## Y2Ag6Al [P-3m1]
r2SCAN meta-GGA results
Vzz at the Y nucleus: 0.71 ×10²¹ V/m²
Y quadrupolar asymmetry parameter ηQ: 0.00
Vzz at the Ag nucleus: 3.42 ×10²¹ V/m²
Ag quadrupolar asymmetry parameter ηQ: 0.05
Vzz at the Al nucleus: 0.12 ×10²¹ V/m²
Al quadrupolar asymmetry parameter ηQ: 0.00

## TlInCl₂ [#38]
r2SCAN+rVV10 results
Vzz at the Tl nucleus: 6.85 ×10²¹ V/m²
Tl quadrupolar asymmetry parameter ηQ: 0.11
Vzz at the In nucleus: -9.47 ×10²¹ V/m²
In quadrupolar asymmetry parameter ηQ: 0.19
magnitude of e²qQ/h at the In site: 177 MHz
highest nuclear quadrupole resonance frequency of indium: 29.4 MHz

## C13H14BN3O [P1]
r2SCAN+rVV10 results
Vzz at the B nucleus: 0.68 ×10²¹ V/m²
B quadrupolar asymmetry parameter ηQ: 0.38
magnitude of e²qQ/h at the B site: 0.669 MHz
highest nuclear quadrupole resonance frequency of boron: 0.343 MHz
Vzz at the O nucleus: 15.9 ×10²¹ V/m²
O quadrupolar asymmetry parameter ηQ: 0.75

## NaCd₂F₅ [#63]
r2SCAN meta-GGA results
Vzz at the Na nucleus: 0.77 ×10²¹ V/m²
Na quadrupolar asymmetry parameter ηQ: 0.10
magnitude of e²qQ/h at the Na site: 1.93 MHz
highest nuclear quadrupole resonance frequency of sodium: 0.968 MHz
Vzz at the Cd nucleus: -3.90 ×10²¹ V/m²
Cd quadrupolar asymmetry parameter ηQ: 0.75

## LaSnBi [#63]
r2SCAN+rVV10 results
Vzz at the Bi nucleus: -82.5 ×10²¹ V/m²
Bi quadrupolar asymmetry parameter ηQ: 0.11
magnitude of e²qQ/h at the Bi site: 842 MHz
highest nuclear quadrupole resonance frequency of bismuth: 140 MHz

## Sr₂AgGe₂Si [#69]
r2SCAN meta-GGA results
Vzz at the Ag nucleus: 13.2 ×10²¹ V/m²
Ag quadrupolar asymmetry parameter ηQ: 0.23
Vzz at the Ge nucleus: 5.09 ×10²¹ V/m²
Ge quadrupolar asymmetry parameter ηQ: 0.28
magnitude of e²qQ/h at the Ge site: 24.1 MHz
highest nuclear quadrupole resonance frequency of germanium: 3.99 MHz

## MgMnBr₄ [#10]
r2SCAN+U+rVV10 results
Vzz at the Mg nucleus: 0.098 ×10²¹ V/m²
Mg quadrupolar asymmetry parameter ηQ: 0.57
magnitude of e²qQ/h at the Mg site: 0.471 MHz
highest nuclear quadrupole resonance frequency of magnesium: 0.134 MHz
Vzz at the Mn nucleus: 0.37 ×10²¹ V/m²
Mn quadrupolar asymmetry parameter ηQ: 0.38

## C12H14N6Ni [P-1]
r2SCAN+rVV10 results
Vzz at the Ni nucleus: -5.77 ×10²¹ V/m²
Ni quadrupolar asymmetry parameter ηQ: 0.11
magnitude of e²qQ/h at the Ni site: 22.6 MHz
highest nuclear quadrupole resonance frequency of nickel: 11.3 MHz

## Fr₃TlO₂ [#11]
r2SCAN+rVV10 results
Vzz at the Tl nucleus: 69.2 ×10²¹ V/m²
Tl quadrupolar asymmetry parameter ηQ: 0.34

## Sr₃Si₅ [#189]
r2SCAN meta-GGA results
Vzz at the Sr nucleus: 3.08 ×10²¹ V/m²
Sr quadrupolar asymmetry parameter ηQ: 0.24
magnitude of e²qQ/h at the Sr site: 22.7 MHz
highest nuclear quadrupole resonance frequency of strontium: 3.76 MHz

## HfZr3 [Pmm2]
r2SCAN meta-GGA results
Vzz at the Hf nucleus: 9.58 ×10²¹ V/m²
Hf quadrupolar asymmetry parameter ηQ: 0.15
magnitude of e²qQ/h at the Hf site: 780 MHz
highest nuclear quadrupole resonance frequency of hafnium: 167 MHz

## Sc₄MgCu₃ [#47]
r2SCAN meta-GGA results
Vzz at the Mg nucleus: -0.74 ×10²¹ V/m²
Mg quadrupolar asymmetry parameter ηQ: 0.56
magnitude of e²qQ/h at the Mg site: 3.58 MHz
highest nuclear quadrupole resonance frequency of magnesium: 1.02 MHz

## KTl2NbO4 [Pmn21]
r2SCAN+rVV10 results
Vzz at the K nucleus: 3.17 ×10²¹ V/m²
K quadrupolar asymmetry parameter ηQ: 0.88
magnitude of e²qQ/h at the K site: 4.63 MHz
highest nuclear quadrupole resonance frequency of potassium: 2.59 MHz
Vzz at the Tl nucleus: -17.4 ×10²¹ V/m²
Tl quadrupolar asymmetry parameter ηQ: 0.52

## LaPaGe₂O₈ [#119]
r2SCAN meta-GGA results
Vzz at the La nucleus: 8.73 ×10²¹ V/m²
La quadrupolar asymmetry parameter ηQ: 0.00
magnitude of e²qQ/h at the La site: 43.5 MHz
highest nuclear quadrupole resonance frequency of lanthanum: 9.32 MHz
Vzz at the Pa nucleus: -20.0 ×10²¹ V/m²
Pa quadrupolar asymmetry parameter ηQ: 0.00

## TlFeI₃ [#62]
r2SCAN+U+rVV10 results
Vzz at the Tl nucleus: -2.10 ×10²¹ V/m²
Tl quadrupolar asymmetry parameter ηQ: 0.31
Vzz at the Fe nucleus: 17.1 ×10²¹ V/m²
Fe quadrupolar asymmetry parameter ηQ: 0.05

## RbPaOS₂ [#11]
r2SCAN+rVV10 results
Vzz at the Rb nucleus: 3.05 ×10²¹ V/m²
Rb quadrupolar asymmetry parameter ηQ: 0.31
magnitude of e²qQ/h at the Rb site: 9.86 MHz
highest nuclear quadrupole resonance frequency of rubidium: 5.01 MHz
Vzz at the Pa nucleus: -16.3 ×10²¹ V/m²
Pa quadrupolar asymmetry parameter ηQ: 0.77

## Fe2Pd6Pt [P21/c]
r2SCAN meta-GGA results
Vzz at the Fe nucleus: 0.61 ×10²¹ V/m²
Fe quadrupolar asymmetry parameter ηQ: 0.95

## CsAgAl2Br8 [P-3]
r2SCAN+rVV10 results
Vzz at the Al nucleus: -0.047 ×10²¹ V/m²
Al quadrupolar asymmetry parameter ηQ: 0.00
magnitude of e²qQ/h at the Al site: 0.167 MHz
highest nuclear quadrupole resonance frequency of aluminum: 0.050 MHz

## TiF₄ (titanium tetrafluoride) [#14]
r2SCAN+rVV10 results
Vzz at the Ti nucleus: -2.42 ×10²¹ V/m²
Ti quadrupolar asymmetry parameter ηQ: 0.40
magnitude of e²qQ/h at the Ti site: 14.4 MHz
highest nuclear quadrupole resonance frequency of titanium: 3.04 MHz

## Ce₃CuGeS₇ [#173]
r2SCAN meta-GGA results
Vzz at the Cu nucleus: 7.76 ×10²¹ V/m²
Cu quadrupolar asymmetry parameter ηQ: 0.00
magnitude of e²qQ/h at the Cu site: 41.3 MHz
highest nuclear quadrupole resonance frequency of copper: 20.7 MHz
Vzz at the Ge nucleus: -1.93 ×10²¹ V/m²
Ge quadrupolar asymmetry parameter ηQ: 0.00

## Cu₂Ag₅Zn₄ [#12]
r2SCAN meta-GGA results
Vzz at the Cu nucleus: -1.58 ×10²¹ V/m²
Cu quadrupolar asymmetry parameter ηQ: 0.41
magnitude of e²qQ/h at the Cu site: 8.43 MHz
highest nuclear quadrupole resonance frequency of copper: 4.33 MHz

## BaAuSe₃ [#11]
r2SCAN+rVV10 results
Vzz at the Ba nucleus: 3.76 ×10²¹ V/m²
Ba quadrupolar asymmetry parameter ηQ: 0.25
magnitude of e²qQ/h at the Ba site: 21.4 MHz
highest nuclear quadrupole resonance frequency of barium: 10.8 MHz

## Ag₂Po (silver polonide) [#14]
r2SCAN meta-GGA results
Vzz at the Po nucleus: 17.9 ×10²¹ V/m²
Po quadrupolar asymmetry parameter ηQ: 0.53

## GaTi₅S₈ [#12]
r2SCAN meta-GGA results
Vzz at the Ga nucleus: -1.46 ×10²¹ V/m²
Ga quadrupolar asymmetry parameter ηQ: 0.87
magnitude of e²qQ/h at the Ga site: 6.03 MHz
highest nuclear quadrupole resonance frequency of gallium: 3.37 MHz